Computed values

r2SCAN+rVV10 run on Cr2 Pd1 Se12 Ta4 in C2/m, no. 12 finished: average Bader volume per Pd atom = 18.9 Å^3, average Bader volume per Cr atom = 10.9 Å^3, average Bader volume per Ta atom = 13.6 Å^3, average Bader volume per Se atom = 27.3 Å^3
r2SCAN+rVV10 run on Br1 Cl4 Tl5 in R-3m, no. 166 finished: electron mass m* in the basal (ab) plane = 0.35 m₀, electron m* (∥ c) = 0.34 m₀
DFT-r2SCAN run on Ca4NiCu in C2/c finished: D_calc = 2.77 g cm⁻³
DFT-r2SCAN run on Al1 Ir4 La2 Si3 in P-4m2, no. 115 finished: occupation n_5d per La atom = 2.2, DOS-weighted average of E − E_F over occupied La 5d states = -3.04 eV, occupation n_4f per La atom = 0.2, DOS-weighted average of E − E_F over occupied La 4f states = -2.23 eV, occupation n_5d per Ir atom = 8.1, DOS-weighted average of E − E_F over occupied Ir 5d states = -3.24 eV
DFT-r2SCAN run on Ag2 Ba1 Mg1 Zn2 in P-3m1, no. 164 finished: free-carrier plasma frequency = 5.20 eV, root mean square (RMS) electron velocity on the Fermi surface = 7.14 ×10⁵ m/s, product of resistivity and mean free path = 14.2 ×10⁻¹⁶ Ω m², minimum plasma energy ħω_p = 2.63 eV, ħω_p (max) = 6.09 eV, ρλ product along the best axis = 11.0 ×10⁻¹⁶ Ω m²
DFT-r2SCAN run on Cu1 Mg1 Sc1 Se3 in P2_1/m, no. 11 finished: EFG tensor eigenvalue V_zz for Cu = 1.54 ×10²¹ V/m², EFG asymmetry parameter η at the Cu site = 0.12, abs(C_Q) for Cu = 8.19 MHz, highest Cu NQR frequency = 4.10 MHz, EFG tensor eigenvalue V_zz for Mg = 0.63 ×10²¹ V/m², EFG asymmetry parameter η at the Mg site = 0.80
DFT-HSE06 run on Br7 Sc1 Tl4 in C2/m, no. 12 finished: theoretical band-gap energy = 3.1 eV
DFT-r2SCAN run on Au2 Fe1 Pd1 in P4/mmm, no. 123 finished: occupation n_3d per Fe atom = 6.5, DOS-weighted average of E − E_F over occupied Fe 3d states = -3.34 eV, occupation n_4d per Pd atom = 9.4, DOS-weighted average of E − E_F over occupied Pd 4d states = -2.29 eV, occupation n_5d per Au atom = 9.7, DOS-weighted average of E − E_F over occupied Au 5d states = -4.78 eV
DFT-r2SCAN run on Ce1 Hg1 O8 V2 in I-4m2, no. 119 finished: energy spacing of the two uppermost valence bands = 0.03 eV
DFT-r2SCAN run on LaPd4Zn8 in I4/mmm finished: unscreened intraband plasma energy = 4.86 eV, lowest principal unscreened plasma frequency = 3.39 eV, energy of the lowest plasmon mode = 12.16 eV, localized surface plasmon resonance quality factor −ε_1/ε_2 at 633 nm = 0.86, solar absorptance α_s (opaque) = 30 %, daylight transmittance of a 10 nm film = 35 %
DFT-r2SCAN run on Ba3Ni4Ga2 in C2/m finished: D(E_F) = 0.64 per eV per atom
r2SCAN+rVV10 run on C6H4N2Se in P2_1/c, no. 14 finished: shortest C–H bond length = 1.08 Å, shortest C–N bond length = 1.16 Å, shortest C–C distance = 1.39 Å, shortest C–Se bond length = 1.85 Å